Calculated properties

Calculations on ordered Sn₀.₅Ge₀.₅Se₂ (#65) with DFT-HSE06 yield a formation energy from the elements of 0.0 eV/atom.